Computed values

1. CuTe2Br [P21/c], (010) surface, 4.8 Å film: MACE-MPA-0 (machine-learned potential) surface formation energy 0.15 J/m^2
2. In₄GaP₂As₃ [R3m, no. 160], (112̄0) face, 8.4 Å thick film: PET-OMat-S (machine-learned potential) surface formation energy 0.44 J/m^2
3. Ta₂VW₃ [Cmmm, no. 65], (010) face, 6.8 Å thick film: PET-MAD-S 1.6 (machine-learned potential) surface formation energy 3.07 J/m^2
4. TiTaW₂ [Cmm2, no. 35], (010) face, 9.0 Å thick film: DFT (PBE) (remark: doubtful: it includes the strain energy of another functional's geometry) surface formation energy 2.57 J/m^2
5. BaMn2P2 [I4/mmm], (101) surface, 3.6 Å film: vdW-DF-C09 (remark: doubtful: it includes the strain energy of another functional's geometry) surface formation energy 1.67 J/m^2
6. C14 Laves phase TaCo₂, (101̄0) face, 8.3 Å thick film: r²SCAN+rVV10 (remark: doubtful: it includes the strain energy of another functional's geometry) surface formation energy 3.22 J/m^2
7. HgLi₃ [Fm3̄m, no. 225], (110) face, 4.6 Å thick film: DFT (r2SCAN) (remark: doubtful: it includes the strain energy of another functional's geometry) surface formation energy 0.60 J/m^2
8. MnAu₂ [I4/mmm, no. 139], (001) face, 4.3 Å thick film: DFT (PBE) (remark: doubtful: it includes the strain energy of another functional's geometry) surface formation energy 1.03 J/m^2
9. Zn5Se2Te3 [R3m], (11-20) surface, 8.4 Å film: PET-MAD-S 1.6+D3(BJ) (machine-learned potential) surface formation energy 0.47 J/m^2
10. CeCo₂Si₂ [I4/mmm, no. 139], (100) face, 3.9 Å thick film: DFT (r2SCAN) surface formation energy 1.84 J/m^2
11. BSbO₄ [I4̄, no. 82], (100) face, 7.2 Å thick film: DFT (LDA) (remark: doubtful: it includes the strain energy of another functional's geometry) surface formation energy 1.34 J/m^2
12. AlSb, (110) face, 8.7 Å thick film: r²SCAN+rVV10 (remark: doubtful: it includes the strain energy of another functional's geometry) surface formation energy 0.75 J/m^2
13. Tl [P63/mmc], (11-20) surface, 5.2 Å film: DFT (PBEsol) surface formation energy 0.44 J/m^2; vs expt.: Tl (phase not stated): mean surface energy = 0.562 J/m² (525 to 559 K)
14. MoRuN₂ [P6₃/mmc, no. 194], (112̄0) face, 7.2 Å thick film: PET-OMAD-S (machine-learned potential) surface formation energy 2.00 J/m^2
15. LaSbTe [P4/nmm, no. 129], (100) face, 8.8 Å thick film: DFT (PBE) surface formation energy 0.64 J/m^2
16. baddeleyite (ZrO₂), (001) face, 7.8 Å thick film: RPBE (remark: doubtful: it includes the strain energy of another functional's geometry) surface formation energy 0.95 J/m^2; vs expt.: ZrO2 (monoclinic, P21/c): mean surface energy = 2.9 J/m² (surface enthalpy, hydrated surface, averaged over facets, calorimetry on nanoparticles)